Simulation summary

optB88-vdW//rev-vdW-DF2 predicts that W(CH₃)₂* → W(CH₃)* + CH₃* on W(110) (remark: the same calculation in rev-vdW-DF2 missed its lab check) has an activation energy from the adsorbed reactant of 0.71 eV.